1. tetragonal Mg8AlSi7As16 [P-4, #81], (103) face: DFT-r2SCAN surface energy 0.8 J/m2
2. trigonal Na2NiPt2Si3 [P3m1, #156], (0001) face, NSP calculation: r2SCAN+rVV10 surface energy 0.3 J/m2
3. Sr3La(CN2)2F5 [Cm], (11-2) surface: DFT-r2SCAN (remark: may be polar) surface energy 1.0 J/m2
4. Cs2MgTiO4 [Pca21], (010) surface: r2SCAN+rVV10 surface energy 0.8 J/m2